Crystal	Space group	System	Method	Result
NaSn6As7	R-3	-	r2SCAN	total magnetic moment per atom 0.00 μB/atom
TiCuGe(0 1 3) slab	Pnma, #62	-	r2SCAN+rVV10	E_vac − EF 4.40 eV
Ti4MoN4	I4/m, #87	-	r2SCAN	shear modulus 177 GPa; elastic modulus 436 GPa
LaAsO	I41/amd	-	r2SCAN	shear modulus 38 GPa; elastic modulus 98 GPa
Mg2TaON2	P-3m1, #164	-	r2SCAN	density ρ 7.53 g cm⁻³; energy of cohesion 5.79 eV atom⁻¹; N(EF) 0.161 per eV per atom
1T-HfSe2	P-3m1	-	r2SCAN+rVV10	largest principal effective mass of holes 0.70 m_e; splitting between the top two valence bands at the VBM 0.00 eV; smallest energy separation to the next band among states near the valence band maximum 0.00 eV; absolute VBM offset between spin channels 0.00 eV
Hg9Sc2Ge4F24	P-3, #147	-	r2SCAN+D4	E_f -2.37 eV atom⁻¹
LiTaOF4	P4/n, #85	-	r2SCANh	calculated min. direct gap 6.30 eV; calculated band-gap energy (incl. SOC) 6.17 eV; density ρ 5.02 g cm⁻³; energy relative to competing phases 13 meV/atom
Na3Sm5Rh5Ta3O24	P21/m	-	r2SCAN	average volume per atom 11.8 Å³/atom
CsFe4Te4	Pmmm, #47	-	r2SCAN	density ρ 5.02 g cm⁻³; energy relative to competing phases 25 meV/atom; energy of cohesion 3.52 eV atom⁻¹
Nd2InN3	Pnma, #62	-	r2SCAN	density ρ 7.92 g cm⁻³; energy relative to competing phases 65 meV/atom
CaPt2Al2	I4/mmm	-	r2SCAN	E_f -1.11 eV atom⁻¹
AlSbSe	Pm, #6	-	r2SCAN+rVV10	bulk modulus K 24 GPa
Ti7O9N2	C2/m, #12	-	r2SCAN	E_f -2.95 eV atom⁻¹
Bi2O3	Pccn, #56	-	a calculation of effective masses (r2SCAN on HSE06's structure, without spin-orbit coupling)	splitting between the top two valence bands at the VBM 0.22 eV
MnSi3C2N2	P-4m2, #115	-	r2SCAN	average volume per atom 10.4 Å³/atom
Al2BiSb	I-42d, #122	-	r2SCAN+rVV10	highest principal lattice thermal conductivity (LTC) at 300 K from an r2SCAN phonon BTE calculation 19.00 W/(m K)
HfNb5Mo6	P-3m1, #164	-	r2SCAN	density ρ 9.98 g cm⁻³; energy of cohesion 6.11 eV atom⁻¹; N(EF) 0.719 per eV per atom
InGeS(0001) slab	P3m1, #156	-	r2SCAN+rVV10	surface energy γ 0.13 J/m2
PtGeO4	Fdd2	-	r2SCAN	shear modulus 102 GPa; elastic modulus 267 GPa
CsInSb4	C2/c, #15	-	r2SCAN+rVV10	density ρ 5.05 g cm⁻³; energy of cohesion 2.72 eV atom⁻¹
MgNb2O4	Pnnm, #58	-	evGW0 from r2SCAN	Eg^dir (evGW₀) 2.39 eV
TaNiB2(1 0 1) slab	Pnma, #62	no spin	r2SCAN	surface energy γ 3.09 J/m2
ZrTiTe4	P2/m	-	r2SCAN+rVV10	degree of current spin polarization (negative when minority-spin dominated) 0.00 %; root-mean-square band velocity at EF 4.03 10⁵ m/s; ωp,min over all directions 1.59 eV; ρλ 43.9 10⁻¹⁶ Ω m²; ρλ along the best axis 33.3 10⁻¹⁶ Ω m²; resistivity–mean free path product along the least favorable axis 80.2 10⁻¹⁶ Ω m²